Crystal	Space group	Method	Result
LaZr2Zn	P4mm	DFT-r2SCAN	imaginary part of the dielectric constant due to interband transitions at 0.5 eV 87; imaginary part of the dielectric constant due to interband transitions at 0.75 eV 65; imaginary part of the dielectric constant due to interband transitions at 1 eV 51; imaginary part of the dielectric constant due to interband transitions at 1.25 eV 37; imaginary part of the dielectric constant due to interband transitions at 1.5 eV 36; imaginary part of the dielectric constant due to interband transitions at 2 eV 21
TbPuPBr2	P3m1	r²SCAN+rVV10	imaginary part of the dielectric constant due to interband transitions at 3 eV 6.0; imaginary part of the dielectric constant due to interband transitions at 5 eV 3.9
ordered Mg0.8Zn0.2In	P4/mmm	DFT-r2SCAN	imaginary part of the dielectric constant due to interband transitions at 0.5 eV 117; imaginary part of the dielectric constant due to interband transitions at 0.75 eV 39; imaginary part of the dielectric constant due to interband transitions at 1 eV 39; imaginary part of the dielectric constant due to interband transitions at 1.25 eV 36; imaginary part of the dielectric constant due to interband transitions at 1.5 eV 28; imaginary part of the dielectric constant due to interband transitions at 2 eV 25
Y2Pt3CuGe4	P-4m2	DFT-r2SCAN	imaginary part of the dielectric constant due to interband transitions at 3 eV 11; imaginary part of the dielectric constant due to interband transitions at 5 eV 7.9
BaMgIn2Ga2	P-3m1	DFT-r2SCAN	imaginary part of the dielectric constant due to interband transitions at 0.5 eV 45; imaginary part of the dielectric constant due to interband transitions at 0.75 eV 35; imaginary part of the dielectric constant due to interband transitions at 1 eV 34; imaginary part of the dielectric constant due to interband transitions at 1.25 eV 29; imaginary part of the dielectric constant due to interband transitions at 1.5 eV 28; imaginary part of the dielectric constant due to interband transitions at 2 eV 22
TlMo3Se3	P63/m	DFT-r2SCAN	imaginary part of the dielectric constant due to interband transitions at 3 eV 14; imaginary part of the dielectric constant due to interband transitions at 5 eV 14
ordered Y2AsTe0.5Se0.5	P2/m	r²SCAN+rVV10	imaginary part of the dielectric constant due to interband transitions at 3 eV 7.0; imaginary part of the dielectric constant due to interband transitions at 5 eV 9.5
SrCuAgGe2	I-4m2	DFT-r2SCAN	imaginary part of the dielectric constant due to interband transitions at 3 eV 14; imaginary part of the dielectric constant due to interband transitions at 5 eV 7.1
Ca2YMgS4	P2/m	DFT-r2SCAN	imaginary part of the dielectric constant due to interband transitions at 0.5 eV 0.38; imaginary part of the dielectric constant due to interband transitions at 0.75 eV 0.13; imaginary part of the dielectric constant due to interband transitions at 1 eV 0.25; imaginary part of the dielectric constant due to interband transitions at 1.25 eV 0.71; imaginary part of the dielectric constant due to interband transitions at 1.5 eV 1.4; imaginary part of the dielectric constant due to interband transitions at 2 eV 0.63
Ti4TaNi5Sn5	R3m	DFT-r2SCAN	imaginary part of the dielectric constant due to interband transitions at 3 eV 17; imaginary part of the dielectric constant due to interband transitions at 5 eV 9.3
Sc2Ir2Zn	C2/c	DFT-r2SCAN	imaginary part of the dielectric constant due to interband transitions at 3 eV 17; imaginary part of the dielectric constant due to interband transitions at 5 eV 9.0
B2 MgAu	-	DFT-r2SCAN	imaginary part of the dielectric constant due to interband transitions at 0.5 eV 12; imaginary part of the dielectric constant due to interband transitions at 0.75 eV 15; imaginary part of the dielectric constant due to interband transitions at 1 eV 17; imaginary part of the dielectric constant due to interband transitions at 1.25 eV 23; imaginary part of the dielectric constant due to interband transitions at 1.5 eV 33; imaginary part of the dielectric constant due to interband transitions at 2 eV 12
Zr2Cu5Al	Pbam	DFT-r2SCAN	imaginary part of the dielectric constant due to interband transitions at 3 eV 13; imaginary part of the dielectric constant due to interband transitions at 5 eV 7.8
Au2Al2Sn	I4/mmm	DFT-r2SCAN	imaginary part of the dielectric constant due to interband transitions at 0.5 eV 38; imaginary part of the dielectric constant due to interband transitions at 0.75 eV 28; imaginary part of the dielectric constant due to interband transitions at 1 eV 30; imaginary part of the dielectric constant due to interband transitions at 1.25 eV 28; imaginary part of the dielectric constant due to interband transitions at 1.5 eV 32; imaginary part of the dielectric constant due to interband transitions at 2 eV 23
MnIn2SbO8	Cmmm	r²SCAN+U	imaginary part of the dielectric constant due to interband transitions at 0.5 eV 11; imaginary part of the dielectric constant due to interband transitions at 0.75 eV 3.3; imaginary part of the dielectric constant due to interband transitions at 1 eV 1.7; imaginary part of the dielectric constant due to interband transitions at 1.25 eV 1.4; imaginary part of the dielectric constant due to interband transitions at 1.5 eV 0.77; imaginary part of the dielectric constant due to interband transitions at 2 eV 0.98
Ti5Si2P	I4/mcm	DFT-r2SCAN	imaginary part of the dielectric constant due to interband transitions at 0.5 eV 77; imaginary part of the dielectric constant due to interband transitions at 0.75 eV 34; imaginary part of the dielectric constant due to interband transitions at 1 eV 29; imaginary part of the dielectric constant due to interband transitions at 1.25 eV 24; imaginary part of the dielectric constant due to interband transitions at 1.5 eV 22; imaginary part of the dielectric constant due to interband transitions at 2 eV 18
Pd4Sb	Cmmm	DFT-r2SCAN	imaginary part of the dielectric constant due to interband transitions at 0.5 eV 42; imaginary part of the dielectric constant due to interband transitions at 0.75 eV 41; imaginary part of the dielectric constant due to interband transitions at 1 eV 30; imaginary part of the dielectric constant due to interband transitions at 1.25 eV 23; imaginary part of the dielectric constant due to interband transitions at 1.5 eV 21; imaginary part of the dielectric constant due to interband transitions at 2 eV 16
ordered AuSb0.5As0.5	R-3m	DFT-r2SCAN	imaginary part of the dielectric constant due to interband transitions at 0.5 eV 180; imaginary part of the dielectric constant due to interband transitions at 0.75 eV 100; imaginary part of the dielectric constant due to interband transitions at 1 eV 44; imaginary part of the dielectric constant due to interband transitions at 1.25 eV 25; imaginary part of the dielectric constant due to interband transitions at 1.5 eV 22; imaginary part of the dielectric constant due to interband transitions at 2 eV 16
C15 ytterbium dialuminide	-	DFT-r2SCAN	imaginary part of the dielectric constant due to interband transitions at 0.5 eV 96; imaginary part of the dielectric constant due to interband transitions at 0.75 eV 94; imaginary part of the dielectric constant due to interband transitions at 1 eV 34; imaginary part of the dielectric constant due to interband transitions at 1.25 eV 22; imaginary part of the dielectric constant due to interband transitions at 1.5 eV 21; imaginary part of the dielectric constant due to interband transitions at 2 eV 20
Ir2InSi	P2/m	DFT-r2SCAN	imaginary part of the dielectric constant due to interband transitions at 0.5 eV 13; imaginary part of the dielectric constant due to interband transitions at 0.75 eV 11; imaginary part of the dielectric constant due to interband transitions at 1 eV 13; imaginary part of the dielectric constant due to interband transitions at 1.25 eV 14; imaginary part of the dielectric constant due to interband transitions at 1.5 eV 13; imaginary part of the dielectric constant due to interband transitions at 2 eV 14
MoNi4Pd	F-43m	DFT-r2SCAN	imaginary part of the dielectric constant due to interband transitions at 0.5 eV 89; imaginary part of the dielectric constant due to interband transitions at 0.75 eV 95; imaginary part of the dielectric constant due to interband transitions at 1 eV 84; imaginary part of the dielectric constant due to interband transitions at 1.25 eV 66; imaginary part of the dielectric constant due to interband transitions at 1.5 eV 51; imaginary part of the dielectric constant due to interband transitions at 2 eV 37
Mg2CuZn3	R-3m	DFT-r2SCAN	imaginary part of the dielectric constant due to interband transitions at 0.5 eV 33; imaginary part of the dielectric constant due to interband transitions at 0.75 eV 42; imaginary part of the dielectric constant due to interband transitions at 1 eV 60; imaginary part of the dielectric constant due to interband transitions at 1.25 eV 58; imaginary part of the dielectric constant due to interband transitions at 1.5 eV 40; imaginary part of the dielectric constant due to interband transitions at 2 eV 29
Zr6GeP2	P-62m	DFT-r2SCAN	imaginary part of the dielectric constant due to interband transitions at 0.5 eV 38; imaginary part of the dielectric constant due to interband transitions at 0.75 eV 35; imaginary part of the dielectric constant due to interband transitions at 1 eV 37; imaginary part of the dielectric constant due to interband transitions at 1.25 eV 36; imaginary part of the dielectric constant due to interband transitions at 1.5 eV 39; imaginary part of the dielectric constant due to interband transitions at 2 eV 28
Au3InGa7	R-3c	DFT-r2SCAN	imaginary part of the dielectric constant due to interband transitions at 0.5 eV 133; imaginary part of the dielectric constant due to interband transitions at 0.75 eV 93; imaginary part of the dielectric constant due to interband transitions at 1 eV 64; imaginary part of the dielectric constant due to interband transitions at 1.25 eV 53; imaginary part of the dielectric constant due to interband transitions at 1.5 eV 52; imaginary part of the dielectric constant due to interband transitions at 2 eV 32
NiPt2Ag	R3m	DFT-r2SCAN	imaginary part of the dielectric constant due to interband transitions at 3 eV 12; imaginary part of the dielectric constant due to interband transitions at 5 eV 5.1
NdMg5Ni	Cmcm	DFT-r2SCAN	imaginary part of the dielectric constant due to interband transitions at 0.5 eV 96; imaginary part of the dielectric constant due to interband transitions at 0.75 eV 74; imaginary part of the dielectric constant due to interband transitions at 1 eV 50; imaginary part of the dielectric constant due to interband transitions at 1.25 eV 42; imaginary part of the dielectric constant due to interband transitions at 1.5 eV 32; imaginary part of the dielectric constant due to interband transitions at 2 eV 21
Pd5AuAl	P4/mmm	DFT-r2SCAN	imaginary part of the dielectric constant due to interband transitions at 0.5 eV 24; imaginary part of the dielectric constant due to interband transitions at 0.75 eV 28; imaginary part of the dielectric constant due to interband transitions at 1 eV 31; imaginary part of the dielectric constant due to interband transitions at 1.25 eV 27; imaginary part of the dielectric constant due to interband transitions at 1.5 eV 22; imaginary part of the dielectric constant due to interband transitions at 2 eV 16
MgPd6Au2	P42/mnm	DFT-r2SCAN	imaginary part of the dielectric constant due to interband transitions at 0.5 eV 89; imaginary part of the dielectric constant due to interband transitions at 0.75 eV 50; imaginary part of the dielectric constant due to interband transitions at 1 eV 37; imaginary part of the dielectric constant due to interband transitions at 1.25 eV 30; imaginary part of the dielectric constant due to interband transitions at 1.5 eV 24; imaginary part of the dielectric constant due to interband transitions at 2 eV 16
Ru3Rh	P-6m2	DFT-r2SCAN	imaginary part of the dielectric constant due to interband transitions at 0.5 eV 125; imaginary part of the dielectric constant due to interband transitions at 0.75 eV 81; imaginary part of the dielectric constant due to interband transitions at 1 eV 68; imaginary part of the dielectric constant due to interband transitions at 1.25 eV 48; imaginary part of the dielectric constant due to interband transitions at 1.5 eV 48; imaginary part of the dielectric constant due to interband transitions at 2 eV 54
Sc2ZrPd3	Cmmm	DFT-r2SCAN	imaginary part of the dielectric constant due to interband transitions at 3 eV 4.9; imaginary part of the dielectric constant due to interband transitions at 5 eV 14
Sr2Pd5Ga3	Ibam	DFT-r2SCAN	imaginary part of the dielectric constant due to interband transitions at 3 eV 8.0; imaginary part of the dielectric constant due to interband transitions at 5 eV 4.3
CaGa3Al4	P4/mmm	DFT-r2SCAN	imaginary part of the dielectric constant due to interband transitions at 0.5 eV 31; imaginary part of the dielectric constant due to interband transitions at 0.75 eV 21; imaginary part of the dielectric constant due to interband transitions at 1 eV 28; imaginary part of the dielectric constant due to interband transitions at 1.25 eV 32; imaginary part of the dielectric constant due to interband transitions at 1.5 eV 42; imaginary part of the dielectric constant due to interband transitions at 2 eV 29